{"compound": "B2 YZn", "space_group": "Pm-3m", "system": "-3% uniaxial strain along [001]", "method": "r²SCAN", "N(E) within ~0.2 eV of EF [states/eV per atom]": 0.905, "average Fermi velocity [10⁵ m/s]": 3.665, "isotropically averaged Drude plasma energy [eV]": 4.442, "in-plane Drude plasma frequency [eV]": 4.513, "intraband plasma frequency ωp (E ∥ c) [eV]": 4.298, "mean ρ0 × λ over crystal directions [10⁻¹⁶ Ω m²]": 11.46}
{"compound": "C1 N2 Nb3", "space_group": "I4/mmm", "method": "r²SCAN", "N(E) within ~0.2 eV of EF [states/eV per atom]": 0.456, "isotropic shear modulus μ (Hill approximation) [GPa]": 167.2, "E_VRH [GPa]": 420.7, "single-crystal elastic constant C11 [GPa]": 535.5, "single-crystal elastic constant C12 [GPa]": 265.5, "single-crystal elastic constant C13 [GPa]": 109.0}
{"compound": "AuCu3-type MgPd3", "method": "LDA", "N(E) within ~0.2 eV of EF [states/eV per atom]": 0.960, "average Fermi velocity [10⁵ m/s]": 3.303}
{"compound": "Lu3PbC", "space_group": "Pm-3m", "method": "LDA", "N(E) within ~0.2 eV of EF [states/eV per atom]": 0.393}